r2SCAN+rVV10 run on LuAl3SbSe5 (space group P-31m, No. 162) finished: mass per unit volume = 4.80 g cm⁻³, signed distance to the hull of all other phases (positive above) = 84 meV per atom, cohesive energy per atom = 4.26 eV per atom